DFT results

1. Sn2RhVTe6, sheet: DFT (r2SCAN) electron affinity 4.8 eV